Q: What does LDA against the same mixture relaxed again give for Pd15CuBeBi7 (P1) (compare: mixture)?
A: The energy in LDA above the mixture of its competing phases is 73 meV per atom.

Q: What does LDA against the same mixture relaxed again give for orthorhombic BaRu$_2$Sc$_4$Sn (Cmcm) (compare: mixture)?
A: The energy in LDA above the mixture of its competing phases is 11 meV per atom.

Task: estimate the LDA against the same mixture relaxed again result for MnSiAs2O6 (P-1) (compare: mixture).
Answer: energy in LDA above the mixture of its competing phases 15 meV per atom

Q: What does LDA against the same mixture relaxed again give for Ba2As (P-3m1) (compare: mixture)?
A: The energy in LDA above the mixture of its competing phases is 81 meV per atom.

Task: estimate the LDA against the same mixture relaxed again result for Sr2MnGe3(PO4)6 (P-1) (compare: mixture).
Answer: energy in LDA above the mixture of its competing phases 30 meV per atom

Q: What does LDA against the same mixture relaxed again give for tetragonal C$_2$HfN$_4$ (P4$_2$/mnm) (compare: mixture)?
A: The energy in LDA above the mixture of its competing phases is 60 meV per atom.

Task: estimate the LDA against the same mixture relaxed again result for monoclinic N$_5$Si$_4$ (C2/m) (compare: mixture).
Answer: energy in LDA above the mixture of its competing phases 80 meV per atom

Task: estimate the LDA against the same mixture relaxed again result for monoclinic GeO$_4$Si (C2/c) (compare: mixture).
Answer: energy in LDA above the mixture of its competing phases 86 meV per atom

Task: estimate the LDA against the same mixture relaxed again result for cubic LiMg$_6$Y (P$\bar{4}$3m) (compare: mixture).
Answer: energy in LDA above the mixture of its competing phases 53 meV per atom

Q: What does LDA against the same mixture relaxed again give for rhombohedral As$_4$Cs$_2$Sc$_5$Te$_6$Th$_3$ (R$\bar{3}$m) (compare: mixture)?
A: The energy in LDA above the mixture of its competing phases is 35 meV per atom.

Q: What does LDA against the same mixture relaxed again give for hexagonal C$_8$Hf$_3$Mo$_4$Ta (P6$_3$/mmc) (compare: mixture)?
A: The energy in LDA above the mixture of its competing phases is 21 meV per atom.

Q: What does LDA against the same mixture relaxed again give for tetragonal Ge$_3$Mo$_4$Si$_5$ (P4/nmm) (compare: mixture)?
A: The energy in LDA above the mixture of its competing phases is 7 meV per atom.

Q: What does LDA against the same mixture relaxed again give for tetragonal Bi$_5$O$_5$Sc$_9$ (P4/n) (compare: mixture)?
A: The energy in LDA above the mixture of its competing phases is -7 meV per atom.

Task: estimate the LDA against the same mixture relaxed again result for tetragonal NiTa (P4/nmm) (compare: mixture).
Answer: energy in LDA above the mixture of its competing phases 57 meV per atom

Task: estimate the LDA against the same mixture relaxed again result for rhombohedral Au$_2$C$_3$Ta$_6$ (R$\bar{3}$m) (compare: mixture).
Answer: energy in LDA above the mixture of its competing phases -3 meV per atom

Task: estimate the LDA against the same mixture relaxed again result for Ti2Fe4SnSi (P4/mmm) (compare: mixture).
Answer: energy in LDA above the mixture of its competing phases -97 meV per atom

Task: estimate the LDA against the same mixture relaxed again result for tetragonal Cr$_{17}$FeSi$_{36}$ (P4/mmm) (compare: mixture).
Answer: energy in LDA above the mixture of its competing phases 17 meV per atom

Q: What does LDA against the same mixture relaxed again give for cubic IrMnSi$_2$ (Fm$\bar{3}$m) (compare: mixture)?
A: The energy in LDA above the mixture of its competing phases is 9 meV per atom.

Task: estimate the LDA against the same mixture relaxed again result for Ba13Au14Bi14 (P-3) (compare: mixture).
Answer: energy in LDA above the mixture of its competing phases 38 meV per atom

Task: estimate the LDA against the same mixture relaxed again result for triclinic AuHf$_{13}$O$_{42}$Zn$_{14}$ (P1) (compare: mixture).
Answer: energy in LDA above the mixture of its competing phases 102 meV per atom

Task: estimate the LDA against the same mixture relaxed again result for RbMoO3 (Pm-3m) (compare: mixture).
Answer: energy in LDA above the mixture of its competing phases -22 meV per atom